First-principles data

## N₄ScTi₅ in Fddd, orthorhombic
DFT-PBEsol results
total magnetic moment per atom: 0.0 μ_B/atom

## Ga26BiAs27 in F-43m
r²SCANh results
total magnetic moment per atom: 0.0 μ_B/atom

## Ba2InAlO5 in P-6m2
hybrid DFT (HSE06) results
total magnetic moment per atom: 0.0 μ_B/atom

## Ge₆SbSc₂Te₁₂Y in P-1, triclinic
DFT (r2SCAN) results
total magnetic moment per atom: 0.0 μ_B/atom

## ClKS₁₅Zn₁₅ in Pm, monoclinic
r²SCANh results
total magnetic moment per atom: 0.0 μ_B/atom

## ScNbCoAl3 in P63mc
DFT (r2SCAN) results
total magnetic moment per atom: 0.5 μ_B/atom

## Bi₂LuNa₃Te₆ in C2/m, monoclinic
r²SCAN+rVV10 results
total magnetic moment per atom: 0.0 μ_B/atom

## La₈NO₃₁RuTa₇ in P1, triclinic
DFT (r2SCAN) results
total magnetic moment per atom: 0.0 μ_B/atom